Computed values

At the rev-vdW-DF2 level, the reaction Al(CH3)Cl* → AlCl* + CH3* on Cu(111) (remark: this method puts whole depositions too far uphill) shows a ΔE of reaction with adsorbates at infinite separation of 0.50 eV. At the LAK ΔSCF on r2SCAN geometries level, a Zn atom (neighbours O at 1.93, 1.95 and 2.03 Å; H at 1.65 Å; nearest metal Zn at 2.54 Å; 1.65 Å from the defect) at an O vacancy holding two H (charge 0; as two H on metals; the missing O was bonded to 1 In, 1 Ga and 1 Zn; nearest metals Zn at 2.1 Å, In at 2.1 Å, Zn at 2.7 Å, Ga at 3.0 Å and Ga at 3.1 Å) in InGaZnO4 (amorphous, quench rate = 3 K/ps) (remark: not checked against measurements; a learned potential made the glass) shows a Zn 2p XPS binding energy shift vs. the mean over Zn atoms in the defect-free film of 0.05 eV. According to DFT-r2SCAN, the 102 O atoms in amorphous In-Ga-Zn oxide (In:Ga:Zn = 3:2:1) (defect-free, quenched sample 1) (remark: not checked against measurements; a learned potential made the glass) has a mean initial-state O 1s core-level shift (CLS) of the 8 sites with 3 In and 1 Zn nearest neighbours, relative to the mean binding energy of all O sites of -0.04 eV, a mean initial-state O 1s BE shift of the 3 atoms with 4 In nearest neighbors (vs. the overall O mean) of -0.36 eV, a mean initial-state O 1s core-level shift (CLS) of the 6 sites with 1 In and 2 Ga nearest neighbours, relative to the mean binding energy of all O sites of 0.05 eV, an avg. O 1s ΔBE vs. overall mean (initial state, 5 sites bonded to 1 In + 2 Ga + 1 Zn) of 0.49 eV, an avg. O 1s ΔBE vs. overall mean (initial state, 10 sites bonded to 1 In + 1 Ga + 1 Zn) of -0.22 eV and an avg. O 1s ΔBE vs. overall mean (initial state, 4 sites bonded to 1 In + 1 Ga + 2 Zn) of 0.12 eV. At the DFT-r2SCAN level, the N2 interstitial in amorphous Ga-Zn oxide with a cation ratio of Ga:Zn = 1:2 (at a site beside a void where it rests at charge 0 as an N2 molecule, with N bonded to no metal, and N bonded to no metal, Fermi level at the conduction band minimum, against N2 gas) (remark: a learned potential made the glass; not checked against measurements; without dispersion; one site in one model) shows an E_form, charge state 0 of -0.01 eV. At the RPBE + harmonic transition-state theory on rescaled r2SCAN geometries and vibrations level, F_i diffusion in Mo (Im-3m, no. 229) (under 1 bar each of HF and H2, as if the solution stayed dilute and no compound formed) (remark: not checked against measurements) shows a base-10 logarithm of the permeability in atoms per meter per second at 100 °C of -47.7, a base-10 logarithm of the permeability in atoms per meter per second at 400 °C of -18.6 and a base-10 logarithm of the permeability in atoms per meter per second at 800 °C of -5.1. According to optB88-vdW//rev-vdW-DF2, dissociation of adsorbed CH2CC into CHCC* and H* on Si-terminated NiSi2(111) (remark: the same calculation in rev-vdW-DF2 missed its lab check) has a barrier height from the adsorbed reactant to the transition state of 1.61 eV. According to optB88-vdW//rev-vdW-DF2, the (11-20) surface of TaSi2 (P6422) (outer planes as cut: TaSi2/Si2/Ta2/Si2 at depths of 0.0/1.1/1.2/1.3 Å) (remark: not checked against measurements) has a surface formation energy of 2.26 J/m^2. At the PBEsol + Boltzmann transport with a constant mean free path level, Hf4CuSi4 (C2/m, no. 12) (r2SCAN structure, axes b < c < a) (remark: the same calculation in r2SCAN missed its lab check) shows an ordinary ⟨R_H⟩ (295 K, B → 0, orientation average) of 6.47 ×10⁻¹⁰ m³/C. According to transition-state theory on rev-vdW-DF2 on r2SCAN+rVV10 geometries, one Ar atom in low-density a-SiO2 (remark: not checked against measurements; the glass is a bond-switching model; uncertain by an order of magnitude or more; a real film may be far more permeable; in some cells the top is approximate, as no saddle converged) has a log₁₀[P/(mol m⁻¹ s⁻¹ Pa⁻¹)] for the dilute gas at 25 °C, 5-cell median of -15.8, a log₁₀[P/(mol m⁻¹ s⁻¹ Pa⁻¹)] for the dilute gas at 200 °C, 5-cell median of -15.0, a log₁₀[P/(mol m⁻¹ s⁻¹ Pa⁻¹)] for the dilute gas at 400 °C, 5-cell median of -14.6 and a log₁₀[P/(mol m⁻¹ s⁻¹ Pa⁻¹)] for the dilute gas at 900 °C, 5-cell median of -14.1. According to transition-state theory on rev-vdW-DF2//r2SCAN+rVV10 (no better than guessing on published processes), the initial uptake of (2,4-dimethylpentadienyl)(ethylcyclopentadienyl)ruthenium after the inhibitor butanethiol (100 Pa; a full layer wherever it stays) on bare TiN(100) substrate compared with an amorphous Si3N4 substrate exposing 4.3 NH2 and 4.3 NH sites per nm² (precursor at 10 Pa) (remark: this method missed its lab check on sticking probabilities; first steps on ideal surfaces, not a film's selectivity; one patch of a glass that a learned potential made; the limits are for a further step that takes 1 s or no time; the slab has a lower form; this approach missed its lab check on selectivity; uptake on Si3N4 may be too low; uptake on TiN(100) is rough) has a lower-bound log₁₀ uptake-rate ratio, TiN(100)/Si3N4, at 150 °C of -85.5 and an upper limit of the base-10 logarithm of the uptake rate on TiN(100) relative to Si3N4 at 150 °C of -78.3. According to PBE0-D3(BJ) on r2SCAN+rVV10 geometries, the reaction Si-O + H2 → Si-H + H-O of one molecule with one Si-O bond in carbon-doped oxide (SiCOH) with one CH3 per Si (amorphous Si22C22O33H66 model) (at one 1.63 Å bond picked as typical, with the attacked Si bonded to 3 O and 1 C, and the leaving O to 2 Si at an angle of 148° to the bond) (remark: the same calculation in r2SCAN+rVV10 missed its lab check on reaction energies; the glass is a bond-switching model) has a net reaction energy E_rxn (reference: molecule in vacuum and empty glass matrix, negative values favorable) of 1.19 eV. At the DFT-HSE06 level, a vacancy of O next to a vacancy of O in α-Al2O3 (R-3c) (charge +1, spin 1/2, about Ci symmetry, nucleus: O with 4 Al at 1.87 to 1.96 Å, 3.22 Å from the atom with the most spin, mean of 2 alike) shows an integrated p spin density inside the atomic PAW sphere of 0.013 electrons. At the RPBE//rev-vdW-DF2 level, CHCHC adsorbate on Mo3Si(110), Si-terminated (remark: the same calculation in rev-vdW-DF2 missed its lab check) shows a ΔE_f [CH4(g)/H2(g) reference] of 4.16 eV. At the r2SCAN+rVV10 level, the reaction Hf(NMe2)4 → Hf(NMe2)3* + NMe2* (Hf(NMe2)4 = tetrakis(dimethylamido)hafnium) at a full inhibitor layer of butanethiol (bound by BuSH → C4H9S* + ½ H2; 5.4 per nm²) on bare platinum(111) (1.67 nm² cell) (remark: not checked against measurements; a surface atom is drawn up, over an unknown barrier; from a constrained structure, not a true saddle) shows an energy of the transition state with respect to the separated reactants of 2.97 eV, a transition-state energy relative to the adsorbed state of 3.60 eV and a change in transition-state energy on inhibition, inhibited minus uninhibited, most favourable site on each surface of 6.36 eV. According to vdW-DF2, Mo(C6H6)2 on the 0.25 ML hcp-O (2×2) precovered Ru(0001) surface (coverage 0.99 per nm², reacted: split into MoC6H6 (on O and Ru) and C6H6 (unbound), 6 Mo-C bonds opened) (remark: not checked against measurements; other products may be lower) has a ΔE_ads, reactive, from the gas phase (exothermic < 0) of -2.82 eV. At the ωB97M-V//ωB97X-D3(BJ) level, the F⁻ + GeI2⁺ ion-pair channel of gas-phase GeFI2 under electron impact (remark: not checked against measurements) shows a thermodynamic energy threshold E_thr at 0 K of 9.07 eV. According to DD-r2SCAN, a C substitutional on O in monoclinic HfO2 (P21/c, no. 14) (on the O site with 3 Hf neighbours at a mean 2.08 Å, net spin 1 μB at charge +5 and 0 μB at charge +4) (remark: it has rearranged away from the named sites; one charge is never the lowest (negative U); such values missed their lab check) has a vertical emission energy for recombination of a conduction band electron with the defect in charge state +5 of 1.62 eV. At the r2SCAN+rVV10 level, a shorted capacitor of tetragonal (P4mm) KNbO3 (001) between TiC(001) electrodes (17 cation planes thick, ending in KO, rock-salt TiC strained to fit the film, abrupt single-domain model, planes counted from the interface that the polarization points away from) (remark: not checked against measurements; the electrode is strained by up to 8.1%) shows a mean net Bader charge on the cations of cation layer 7 of 0.83 e, a mean net Bader charge on the cations of cation layer 8 of 2.87 e, a mean net Bader charge on the cations of cation layer 9 of 0.83 e, a mean net Bader charge on the cations of cation layer 10 of 2.87 e, a mean net Bader charge on the cations of cation layer 11 of 0.83 e and a mean net Bader charge on the cations of cation layer 12 of 2.86 e. According to DFT-r2SCAN, an O atom (bonded to 2 In and 2 Zn; 3.78 Å from the defect) at an O vacancy holding two H (charge +2; as one H on metal and a hydroxyl; the missing O was bonded to 1 In, 2 Ga and 1 Zn; nearest metals Zn at 1.8 Å, In at 2.0 Å, Ga at 2.4 Å, Ga at 2.8 Å and Ga at 3.2 Å) in amorphous In-Ga-Zn oxide (In:Ga:Zn = 1:2:1) (remark: not checked against measurements; a learned potential made the glass; includes a lasting rearrangement of the glass; without the cell's charged background, about 0.2 eV higher per unit of positive charge; with the core hole its sign may differ) has an initial-state contribution to the O 1s binding energy shift from the average over O atoms in the defect-free film of 0.23 eV and a defect-induced initial-state shift in the O 1s binding energy of the same atom of 0.17 eV. At the HSE06-D3(BJ)//r2SCAN+rVV10 level, the etch step (*N)SiF3 + MeOH(g) → *NH + SiF3(OCH3)(g) (MeOH breaking the last Si-N back bond; once the site has reacted with 2 HF; the site also has a dative bond) on β-Si3N4(0001) surface with 6.0 NH2 groups and 6.0 NH groups per nm² (1.50 nm² cell) (remark: the reference surface relaxed to a lower form) shows a computed E_gap (thin slab, incl. surface states, before reaction) of 4.61 eV, a pre-reaction highest occupied energy level of the slab with respect to vacuum of -5.58 eV, a slab LUMO energy vs. vacuum before the reaction step of -0.98 eV, a computed E_LUMO − E_HOMO of the reacted thin slab (surface states counted, any gas product removed) of 4.16 eV, an E_HOMO of the reacted slab (E_vac = 0, any gas product removed) of -4.89 eV and a vacuum-aligned lowest unoccupied level of the product slab, free of gaseous products of -0.72 eV. According to ωB97X-D3(BJ), gaseous CrS2⁺ (quartet, rearranged, cation of: chromium disulfide) has a q_Hirshfeld(Cr) of 0.80 e, a Hirshfeld partial charge on each sulfur atom of 0.10 e, an integrated spin density on the Cr atom (Hirshfeld partitioning) of 4.09 and a Hirshfeld spin density on each sulfur atom of -0.55. According to DFT-PBEsol, SrTiO3 (perovskite, 4 f.u. cell, 1 Hf in place of Ti) ((001) film at -2% biaxial strain, space group P4, pseudocubic axes a ≤ b, single domain at 0 K and fixed strain) (remark: the same calculation in r2SCAN+rVV10 missed its lab check; for one orientation of the dopants; the cell is polar, so this may be a frozen ferroelectric's response; omits the quantum motion that keeps real SrTiO3 non-polar) has an effective dielectric constant perpendicular to the film plane over a ±1 MV/cm field range of 41.3, an electric-field-induced polarisation at 1 MV/cm along the stiffer of the two film-normal directions of 3.43 μC/cm² and an out-of-plane energy storage density at 1 MV/cm (stiffer polarity) of 1.68 J/cm³. According to r2SCAN with HSE06 band edges, an As substitutional on F in fluorite CaF2 (remark: such peaks were too low in GaN) has a PL peak position for radiative hole capture by the +1 charge state of 2.42 eV. At the HISS level, V_O–2H complex near the interface of a-HfO2 on a-In2O3 (1.0 Å into the amorphous HfO2 from interface 1) (remark: one site in one model; shallow levels aren't counted; the passivant doesn't stay bonded at the defect) shows a q for E_VBM ≤ E_F ≤ E_CBM in a-In2O3 of 4 e. According to transition-state theory on optB88-vdW//r2SCAN+rVV10, the reaction Hf(NMe2)4 → C8H23HfN4* + H* (by C-H scission; Hf(NMe2)4 = tetrakis(dimethylamido)hafnium) at a full inhibitor layer of ethanol (bound by EtOH → C2H5O* + ½ H2; 6.7 per nm²) on bare tungsten(110) (1.48 nm² cell, gas at 10 Pa) (remark: not checked against measurements; a product has no bond to the surface, and might desorb; an unconfirmed saddle; its electronic state is in doubt; the inhibitors move aside, over an unknown barrier; with estimated vibrations) has a log10 of the reverse rate constant in s⁻¹ at 250 °C of 1.3. According to DFT-r2SCAN, I in an interstitial position in Rh (Fm-3m, no. 225) (most stable site, I next to 6 Rh) has a Bader charge on I of 0.65 e and an iodine atomic volume V from Bader partitioning of 14.4 Å3. According to RPBE on rescaled r2SCAN geometries, the V_C–O complex in TaC (Fm-3m, no. 225) (O next to 6 Ta, including the vacancy's formation, O taken from H2O with release of H2, removed C referred to the pure element) (remark: not checked against measurements) has a solution energy without ZPE correction of 0.55 eV and an energy of solution corrected for zero-point vibrations using r2SCAN frequencies of 0.31 eV. According to B2GP-PLYP-D3(BJ)//ωB97X-D3(BJ), the fragmentation of gaseous Ir(C2H4) into Ir⁻ and C2H4 upon electron attachment (remark: not checked against measurements) has a thermodynamic energy threshold E_thr at 0 K of 0.66 eV. According to transition-state theory on r2SCAN+rVV10, the reaction Ru(EtCp)(dmpd) → Ru(EtCp)* + dmpd* (Ru(EtCp)(dmpd) = (2,4-dimethylpentadienyl)(ethylcyclopentadienyl)ruthenium) on clean (100) surface of TiN (1.16 nm² cell, gas at 10 Pa) (remark: this method missed its lab check on sticking probabilities; a higher saddle may lie on the way; crowded by its periodic images; the product can fall back, so it assumes a further step that takes 1 s) has a log₁₀ of the net reaction rate per surface site (s⁻¹) at 150 °C, side reactions ignored of -2.9, a log₁₀ of the net reaction rate per surface site (s⁻¹) at 250 °C, side reactions ignored of -2.9, a log₁₀ of the net reaction rate per surface site (s⁻¹) at 350 °C, side reactions ignored of -4.5 and a log₁₀ of the net reaction rate per surface site (s⁻¹) at 450 °C, side reactions ignored of -5.7. At the CCSD(T)//ωB97X-D3(BJ) level, the gas-phase dissociative ionization e⁻ + InH2Me → InH2⁺ + CH3 + 2 e⁻ (remark: not checked against measurements) shows a thermodynamic energy threshold E_thr at 0 K of 9.41 eV. At the r2SCAN+rVV10 level, ZnEt2 adsorbed on bare C54-TiSi2(001) (coverage 0.64 per nm², intact) (remark: the thin slab distorts; the surface is metastable, as it has a lower form) shows a length of the shortest adsorbate-to-surface Zn-Ti bond of 2.76 Å, a length of the shortest adsorbate-to-surface C-Ti bond of 2.57 Å, a length of the shortest adsorbate-to-surface Zn-Si bond of 2.42 Å, a length of the shortest adsorbate-to-surface H-Ti bond of 2.10 Å, a largest change in Zn-C bond length on adsorption of 0.109 Å and a largest change in C-H bond length on adsorption of 0.022 Å. At the rev-vdW-DF2 level, single Pt atom on suspended single-layer 1H-NbS2 with one V_S in the top face (where it lands from below) shows a Bader charge on the Pt atom of -0.14 e, a Hirshfeld atomic spin moment, Pt of 0.00 μ_B, a total magnetic moment of 0 μ_B, a shortest Pt-S distance of 2.26 Å and a shortest Pt-Nb distance of 2.71 Å.